HSE06 predicts that AlTa2O6 (space group P42/mnm, no. 136) has a magnetic moment of 0.00 μB per atom.

r2SCAN predicts that the (001) surface of LaRu2Al10 (space group Cmcm) has a surface energy of 1.37 J/m².

r2SCANh gives CdAlBiTe (space group Pmn21, no. 31) a calculated least direct gap of 0.92 eV and a density of 5.94 g/cm³.

r2SCAN predicts that HfZrTaW3 (space group R3m, no. 160) has a magnetic moment of 0.00 μB per atom.